Calculated properties

r²SCAN predicts that the H_i defect in trigonal HfZr2C3 in P-3m1, trigonal has a single-atom hydrogen binding energy in the host of -0.60 eV, a lattice volume expansion due to a single hydrogen interstitial of 2.7 Å³ and a difference in total cell magnetic moment (with minus without one interstitial H atom) of 0.00 μB.

r²SCAN predicts that the H_i defect in fcc calcium in Fm-3m, cubic has a single-atom hydrogen binding energy in the host of 1.60 eV, a lattice volume expansion due to a single hydrogen interstitial of -4.0 Å³ and a difference in total cell magnetic moment (with minus without one interstitial H atom) of 1.01 μB.

r²SCAN predicts that the H_i defect in cubic Ba2NiUO6 in Fm-3m, cubic has a single-atom hydrogen binding energy in the host of -0.40 eV, a lattice volume expansion due to a single hydrogen interstitial of 7.4 Å³ and a difference in total cell magnetic moment (with minus without one interstitial H atom) of 0.99 μB.

r²SCAN predicts that the H_i defect in orthorhombic LaNi5As3 in Cmcm, orthorhombic (remark: in a cell of 36 atoms) has a single-atom hydrogen binding energy in the host of -0.19 eV and a lattice volume expansion due to a single hydrogen interstitial of 3.3 Å³.

r²SCAN predicts that interstitial H in SrRh2B2 in Fddd has a single-atom hydrogen binding energy in the host of -0.40 eV, a lattice volume expansion due to a single hydrogen interstitial of 2.8 Å³ and a difference in total cell magnetic moment (with minus without one interstitial H atom) of 0.00 μB.

r²SCAN gives interstitial H in V5Si3 in I4/mcm a single-atom hydrogen binding energy in the host of 0.15 eV, a lattice volume expansion due to a single hydrogen interstitial of 2.5 Å³ and a difference in total cell magnetic moment (with minus without one interstitial H atom) of 0.00 μB.

r²SCAN gives the H_i defect in orthorhombic Ba2CuSi in Amm2, orthorhombic a single-atom hydrogen binding energy in the host of 0.73 eV, a lattice volume expansion due to a single hydrogen interstitial of 9.2 Å³ and a difference in total cell magnetic moment (with minus without one interstitial H atom) of 2.22 μB.

r²SCAN predicts that the H_i defect in tetragonal CaPt3Ge in P4mm, tetragonal has a single-atom hydrogen binding energy in the host of -0.03 eV, a lattice volume expansion due to a single hydrogen interstitial of 1.6 Å³ and a difference in total cell magnetic moment (with minus without one interstitial H atom) of 0.00 μB.

r²SCAN gives the H_i defect in hexagonal strontium aluminate (SrAl2O4) in P63, hexagonal a single-atom hydrogen binding energy in the host of -2.26 eV, a lattice volume expansion due to a single hydrogen interstitial of 1.4 Å³ and a difference in total cell magnetic moment (with minus without one interstitial H atom) of 1 μB.

r²SCAN predicts that the H_i defect in hexagonal ErNi2Al3 in P6/mmm, hexagonal (remark: 4f moments left out) has a single-atom hydrogen binding energy in the host of 0.14 eV, a lattice volume expansion due to a single hydrogen interstitial of 1.7 Å³ and a difference in total cell magnetic moment (with minus without one interstitial H atom) of 0.00 μB.

r²SCAN predicts that the H_i defect in tetragonal BaAl11 in I41/amd, tetragonal has a single-atom hydrogen binding energy in the host of -0.36 eV, a lattice volume expansion due to a single hydrogen interstitial of 1.4 Å³ and a difference in total cell magnetic moment (with minus without one interstitial H atom) of 0.00 μB.

r²SCAN gives the H_i defect in α-silicon nitride in P31c, trigonal a single-atom hydrogen binding energy in the host of -2.40 eV, a lattice volume expansion due to a single hydrogen interstitial of 0.8 Å³ and a difference in total cell magnetic moment (with minus without one interstitial H atom) of 1 μB.

r2SCAN+rVV10 gives the H_i defect in orthorhombic Sc3SbTe2 in Immm, orthorhombic a single-atom hydrogen binding energy in the host of -0.34 eV, a lattice volume expansion due to a single hydrogen interstitial of 6.4 Å³ and a difference in total cell magnetic moment (with minus without one interstitial H atom) of 0.00 μB.

r²SCAN predicts that the H_i defect in orthorhombic La5Ni2Cu5 in Cmcm, orthorhombic has a single-atom hydrogen binding energy in the host of 0.87 eV, a lattice volume expansion due to a single hydrogen interstitial of 3.9 Å³ and a difference in total cell magnetic moment (with minus without one interstitial H atom) of -1.51 μB.

r²SCAN predicts that the H_i defect in cubic TbMg3 in Fm-3m, cubic (remark: 4f moments left out) has a single-atom hydrogen binding energy in the host of 0.21 eV, a lattice volume expansion due to a single hydrogen interstitial of 0.8 Å³ and a difference in total cell magnetic moment (with minus without one interstitial H atom) of 0.00 μB.

r²SCAN predicts that the H_i defect in hexagonal DyPdPb in P-62m, hexagonal (remark: 4f moments left out) has a single-atom hydrogen binding energy in the host of 0.57 eV, a lattice volume expansion due to a single hydrogen interstitial of 1.9 Å³ and a difference in total cell magnetic moment (with minus without one interstitial H atom) of 0.00 μB.